Calculated properties

| Formula | Space group | Case | Functional | Result |
|---|---|---|---|---|
| Zr3PdSi3 | C2/m | - | GGA-PBEsol | density of states N(E) averaged over approximately EF ± 0.4 eV 0.452 states/eV per atom |
| HgS2V | No. 26 | spin-restricted | HSE06+D3(BJ) | density of states N(E) averaged over approximately EF ± 0.4 eV 0.484 states/eV per atom |
| Al5CoNbRu5 | No. 119 | external pressure of 9 GPa | r²SCAN | density of states N(E) averaged over approximately EF ± 0.4 eV 0.500 states/eV per atom |
| O4VW | No. 109 | -1.5% [100] uniaxial strain | r²SCAN | density of states N(E) averaged over approximately EF ± 0.4 eV 0.352 states/eV per atom; strain energy 3.210 meV atom⁻¹; tension-positive uniaxial stress -6.368 GPa |